{"formula": "Ba2CN2Cl2", "sg": "C2/m, monoclinic", "xc": "optB86b-vdW+U+SOC", "mean electron mass [m_e]": 0.48}